| crystal | system | theory | remark | A_iso(¹⁹⁹Hg) [MHz] | anisotropic ¹⁹⁹Hg hyperfine constant b (A∥ = a + 2b) [MHz] |
|---|---|---|---|---|---|
| AlN (aluminum nitride) | Hg(Al), charge +1, spin 1, about Cs symmetry, nucleus: Hg with 4 N at 2.11 to 2.26 Å, part of the defect, 2.26 Å from the atom with the most spin | DD-PBE0 on HSE06 geometries | the isotropic part lacks core polarization | -1489 | -45.9 |